Calculated properties

the aqueous cleavage of the Y-O bond of YF2(H2O)-OY(OH)2(H2O) (a cluster model of Y2O3) by HCl, 3 further explicit waters, etchant at 1 mol/L, its parts already together, a path on which the metal first binds the new group by LC-ωPBE-D3(BJ)/SMD//B3LYP-D4 (remark: this method missed its lab check; in ωB97M-V/SMD it lies below a neighboring minimum, so is no barrier from that side; includes the metal's uptake of water; the metal may hold too few waters; forms with a further bridge, which can be much lower, were left out) → ΔG_TS2 relative to the free reactants (Y-O breaking, T = 25 °C) -104.1 kJ mol⁻¹